compound & case & functional & remark & ETS relative to the separated reactants [eV] & activation energy from the adsorbed state [eV] \\
\hline
bare W(110) & reaction [C2H3O2]* + MoCp2H2 → H* + [C2H3O2]MoH(C5H5)2* (MoCp2H2 = bis(cyclopentadienyl)dihydridomolybdenum) at a full inhibitor layer of acetic acid (bound by AcOH → C2H3O2* + ½ H2; 7.4 per nm²), less one molecule per cell,, 1.48 nm² cell & optB88-vdW//r2SCAN+rVV10 & not checked against measurements; from a constrained structure, not a true saddle & 7.12 & 7.67 \\